Simulation summary

## monoclinic SiGe [P2₁]
GFN1-xTB (tight binding) results
ΔE_mix vs. P43212 Ge and P43212 Si: -61.86 meV/atom